With rVV10, we obtain for Hf2S3Se (Cm) a harmonic mean of the directional hole effective masses of 0.382 mₑ.
With GGA-PBEsol, we obtain for hexagonal RbZnCl3 (#194) a formation energy per atom of -1.52 eV/atom.